First-principles data

| Compound | System | Theory | Remark | Nuclear quadrupole coupling e²qQ/h of ⁵³Cr [MHz] | ηQ |
|---|---|---|---|---|---|
| wurtzite zinc(II) oxide | Zn-site Cr (Cr_Zn), charge +1, spin 3/2, about Cs symmetry, nucleus: Cr with 4 O at 1.88 to 1.92 Å, part of the defect and with the most spin | hybrid DFT (HSE06) | not checked against measurements | -26.6 | 0.60 |